First-principles data

## BaLa2ZnO5 in I4/mcm
DFT-r2SCAN results
total magnetic moment per atom: 0.00 Bohr magnetons per atom